Task: estimate the r2SCAN+U result for Ba7Mn8V2O10F23 (Cmmm, orthorhombic).
Answer: DOS at EF 0.069 per eV per atom

Q: What does r2SCAN give for SrAg9Zn3 (C2/m, monoclinic)?
A: The DOS at EF is 0.31 per eV per atom.

Task: estimate the r2SCAN result for SrAu10Ge2 (Fmmm, orthorhombic).
Answer: DOS at EF 0.32 per eV per atom

Task: estimate the r2SCAN result for HfZrAg3 (P4/nmm).
Answer: DOS at EF 0.29 per eV per atom